Calculated properties

* intermediate species in Ge–O bond rupture via F⁻ attack on Ge(OH)$_{3}$-OGe(OH)$_{3}$ (a molecular model of GeO$_{2}$) in aqueous medium, 1 further explicit water, etchant at 1 mol/L, associative path; at this point: adduct: ωB97M-V/SMD//B3LYP-D4 Wiberg bond order (WBO) of the germanium–oxygen bond to the leaving group 0.58, IAO charge on the central Ge atom 1.76 e, IAO partial charge of the leaving oxygen atom -0.98 e, Ge-F Wiberg bond order (new bond) 0.47